First-principles data

r2SCAN predicts that Ga on P's site in zinc-blende GaP (F-43m) (in its lowest form at each charge) (remark: not checked against measurements) has an elastic dipole P at charge -2, Fermi level at the valence band maximum, with P_ij = P δ_ij (positive for expansion of the host) of 4.6 eV.
r2SCAN predicts that Ag in an interstitial position in zinc-blende AlAs (in the lowest form on its migration path) (remark: a rival form or path lies close; not checked against measurements) has an elastic dipole P at charge +1, Fermi level at the valence band maximum, with P_ij = P δ_ij (positive for expansion of the host) of 6.5 eV.
r2SCAN gives W on Ga's site in zinc-blende GaAs (F-43m) (in its lowest form at each charge) an elastic dipole P at charge -1, Fermi level at the valence band maximum, with P_ij = P δ_ij (positive for expansion of the host) of 1.3 eV.